1. ZnRbP in P6₃/mmc: r2SCAN+rVV10 net magnetic moment μ 0.0 Bohr magnetons per atom